{"formula": "triclinic C₂₂H₂₃ClN₂O₃", "sg": "#1", "xc": "r2SCAN+rVV10", "elastic modulus c11 [GPa]": 22.0, "elastic modulus c12 [GPa]": 4.2, "elastic modulus c13 [GPa]": 7.4, "elastic modulus c22 [GPa]": 24.8, "elastic modulus c23 [GPa]": 9.4, "elastic modulus c33 [GPa]": 25.6}
{"formula": "tetragonal CrO₆V₂", "sg": "#136", "xc": "r2SCAN+U", "unsigned quadrupole coupling constant (QCC) of V [MHz]": 4.80, "maximum vanadium nuclear quadrupole resonance (NQR) frequency [MHz]": 1.00}
{"formula": "orthorhombic B₄OsPu", "sg": "#55", "xc": "DFT (r2SCAN)", "B 2p PDOS per atom integrated over occupied states": 2.3, "occupied B 2p band center relative to the Fermi level [eV]": -4.93}
{"formula": "rhombohedral Cu₂SnSr", "sg": "#166", "xc": "DFT (r2SCAN)", "unsigned quadrupole coupling constant (QCC) of Cu [MHz]": 32.2, "maximum copper nuclear quadrupole resonance (NQR) frequency [MHz]": 16.1, "tin electric field gradient (Vzz) [×10²¹ V/m²]": 5.71, "Sn quadrupolar asymmetry parameter ηQ": 0.00}